{"compound": "U2O2Te", "space_group": "I4/mmm", "method": "vdW-DF2", "remark": "doubtful", "density of states within about 0.2 eV of the Fermi level [states/eV per atom]": 1.618, "spin polarisation near the Fermi level [%]": 96.64}
{"compound": "Ti6WAl5(010) surface", "space_group": "Cmmm, no. 65", "system": "12.3 Å thick layer", "method": "vdW-DF2", "density of states within about 0.2 eV of the Fermi level [states/eV per atom]": 1.089}
{"compound": "Pd2AuBi(110) surface", "space_group": "Fm-3m, no. 225", "system": "9.3 Å thick layer", "method": "SCAN+rVV10", "remark": "doubtful", "density of states within about 0.2 eV of the Fermi level [states/eV per atom]": 0.452}
{"compound": "LaPdBi2", "space_group": "P4/nmm", "system": "(100) surface, 9.3 Å film", "method": "r2SCAN", "density of states within about 0.2 eV of the Fermi level [states/eV per atom]": 0.588}
{"compound": "MgAg2Cu", "space_group": "I4/mmm, no. 139", "method": "PBEsol", "density of states within about 0.2 eV of the Fermi level [states/eV per atom]": 0.289, "mean Fermi velocity [10⁵ m/s]": 12.18, "shear modulus (Hill average) [GPa]": 33.29, "Young's modulus (Hill average) [GPa]": 90.00, "elastic constant C11 [GPa]": 124.7, "elastic constant C12 [GPa]": 92.43}
{"compound": "Au4Cu5Zn", "system": "(100) film, film thickness ~13 Å, plane indexed on the ordered lattice", "method": "r2SCAN", "remark": "doubtful", "density of states within about 0.2 eV of the Fermi level [states/eV per atom]": 0.280}
{"compound": "Ti2Rh3Cu(10-10) surface", "space_group": "P-3m1, no. 164", "system": "3.7 Å thick layer", "method": "r2SCAN", "density of states within about 0.2 eV of the Fermi level [states/eV per atom]": 0.888}
{"compound": "SrCu2As2(100) surface", "space_group": "P4/nmm, no. 129", "system": "4.2 Å thick layer", "method": "r2SCAN", "density of states within about 0.2 eV of the Fermi level [states/eV per atom]": 0.400}
{"compound": "Hf2TaS5Te", "space_group": "Cm, no. 8", "system": "sheet, 1-layer", "method": "MS-PBEl", "density of states within about 0.2 eV of the Fermi level [states/eV per atom]": 0.348}
{"compound": "Ca2Pd2Ge", "space_group": "C2/c", "method": "PBEsol", "density of states within about 0.2 eV of the Fermi level [states/eV per atom]": 0.523}
{"compound": "orthorhombic UB2C(001) surface", "system": "12.2 Å thick layer", "method": "SG4", "density of states within about 0.2 eV of the Fermi level [states/eV per atom]": 1.159}
{"compound": "Ca3PdIn3Sn2(10-10) surface", "space_group": "P-62m, no. 189", "system": "6.5 Å thick layer", "method": "PBEsol", "density of states within about 0.2 eV of the Fermi level [states/eV per atom]": 0.875}
{"compound": "PtPd2Cu(001) surface", "space_group": "Cmcm, no. 63", "system": "7.6 Å thick layer", "method": "r2SCAN", "remark": "doubtful", "density of states within about 0.2 eV of the Fermi level [states/eV per atom]": 1.394}
{"compound": "Y5Ir4Ni(110) surface", "space_group": "P4/mmm, no. 123", "system": "7.1 Å thick layer", "method": "HISS", "density of states within about 0.2 eV of the Fermi level [states/eV per atom]": 0.416}
{"compound": "Sc2ZrPd(110) surface", "space_group": "P4/mmm, no. 123", "system": "7.0 Å thick layer", "method": "HSE06", "density of states within about 0.2 eV of the Fermi level [states/eV per atom]": 0.955}
{"compound": "PdCo3SiGe3", "space_group": "Cm", "system": "(010) surface, 8.9 Å film", "method": "PBEsol", "density of states within about 0.2 eV of the Fermi level [states/eV per atom]": 0.645}
{"compound": "ZrAu2Al2", "space_group": "P4/nmm", "system": "(100) surface, 6.1 Å film", "method": "r2SCAN", "density of states within about 0.2 eV of the Fermi level [states/eV per atom]": 0.620}
{"compound": "Ta3V2C5", "space_group": "C2/m, no. 12", "method": "r2SCAN", "density of states within about 0.2 eV of the Fermi level [states/eV per atom]": 0.319}
{"compound": "ScNi5Al4(110) surface", "space_group": "P4/mmm, no. 123", "system": "6.1 Å thick layer", "method": "PBEsol", "density of states within about 0.2 eV of the Fermi level [states/eV per atom]": 0.596}
{"compound": "NbRh4Al5(110) surface", "space_group": "P4/mmm, no. 123", "system": "6.3 Å thick layer", "method": "HISS", "density of states within about 0.2 eV of the Fermi level [states/eV per atom]": 0.390}
{"compound": "dimolybdenum carbide", "space_group": "R-3m, no. 166", "method": "r2SCAN", "density of states within about 0.2 eV of the Fermi level [states/eV per atom]": 0.520, "mean Fermi velocity [10⁵ m/s]": 5.584}
{"compound": "hexagonal FeGe", "space_group": "P6/mmm", "system": "(10-11) surface, 7.7 Å film", "method": "PBEsol", "density of states within about 0.2 eV of the Fermi level [states/eV per atom]": 0.862, "spin polarisation near the Fermi level [%]": -39.29, "largest spin moment on one atom [μB]": 1.581}
{"compound": "TiVCrMn(110) surface", "space_group": "F-43m, no. 216", "system": "4.1 Å thick layer", "method": "LDA", "density of states within about 0.2 eV of the Fermi level [states/eV per atom]": 1.499}
{"compound": "W3Si4(100) surface", "space_group": "I4/mmm, no. 139", "system": "7.9 Å thick layer", "method": "r2SCAN", "density of states within about 0.2 eV of the Fermi level [states/eV per atom]": 0.490}
{"compound": "NbNiSi(100) surface", "space_group": "P4/nmm, no. 129", "system": "8.8 Å thick layer", "method": "r2SCAN", "density of states within about 0.2 eV of the Fermi level [states/eV per atom]": 0.878}
{"compound": "Nb2Co7", "space_group": "C2/m, no. 12", "method": "PBEsol", "density of states within about 0.2 eV of the Fermi level [states/eV per atom]": 1.464, "spin polarisation near the Fermi level [%]": -46.66, "shear modulus (Hill average) [GPa]": 90.07, "Young's modulus (Hill average) [GPa]": 239.6, "largest spin moment on one atom [μB]": 0.999, "Poisson's ratio (Hill average)": 0.330}
{"compound": "Au5Ag2(001) surface", "space_group": "C2/c, no. 15", "system": "7.5 Å thick layer", "method": "r2SCAN", "density of states within about 0.2 eV of the Fermi level [states/eV per atom]": 0.296}
{"compound": "TiTa2(110) surface", "space_group": "I4/mmm, no. 139", "system": "9.3 Å thick layer", "method": "r2SCAN+SOC", "density of states within about 0.2 eV of the Fermi level [states/eV per atom]": 1.411}
{"compound": "Hf3MnIr2", "space_group": "P4/mmm", "system": "(110) surface, 9.2 Å film", "method": "r2SCAN", "density of states within about 0.2 eV of the Fermi level [states/eV per atom]": 0.426, "spin polarisation near the Fermi level [%]": -16.53, "largest spin moment on one atom [μB]": 3.857}
{"compound": "TaPdTe5", "space_group": "Cmcm, no. 63", "system": "sheet, 1-layer", "method": "LDA", "density of states within about 0.2 eV of the Fermi level [states/eV per atom]": 0.353}
{"compound": "ZrNb3C2N2", "space_group": "P4/mmm", "system": "(110) surface, 6.7 Å film", "method": "PBEsol", "remark": "doubtful", "density of states within about 0.2 eV of the Fermi level [states/eV per atom]": 0.391}
{"compound": "EuPdP", "space_group": "P63/mmc, no. 194", "method": "PBEsol", "density of states within about 0.2 eV of the Fermi level [states/eV per atom]": 1.976, "spin polarisation near the Fermi level [%]": 88.54, "largest spin moment on one atom [μB]": 6.609}